With ωB97M-V/SMD//B3LYP-D4, we obtain for the aqueous Ga–As oxidation reaction between H<sub>2</sub>O<sub>2</sub> and the Ga(OH)<sub>2</sub>(H<sub>2</sub>O)–AsH<sub>2</sub> molecular cluster model of GaAs (stepwise oxidation mechanism, 3 additional explicit waters, etchant concentration 1 mol/L) (remark: this method missed its lab check; the change with temperature is unreliable; B3LYP-D4 and ωB97M-V disagree, so the saddle may be misplaced; probably too high, as this functional overestimates saddles with a long O-O bond; the metal has fewer neighbors than in many solids, so may react far more easily than its film; the metal may hold too few waters; ωB97M-V's barriers on metals are below measured ones) a log10 of the pseudo-first-order Eyring rate constant per bond in s⁻¹ at 80 °C and 1 mol/L etchant of -6.5.
Calculations on the cleavage of the Si–O bond by aqueous OH⁻ in the Si(OH)F<sub>2</sub>-OSiH<sub>3</sub> cluster model of SiO<sub>2</sub> (1 extra explicit H2O, 1 M etchant, associative mechanism) with PBE0-D3(BJ)/SMD//B3LYP-D4 (remark: this method missed its lab check; the change with temperature is unreliable; with so few waters the barrier may be far off) yield a log10 of the pseudo-first-order Eyring rate constant per bond in s⁻¹ at 80 °C and 1 mol/L etchant of 3.8.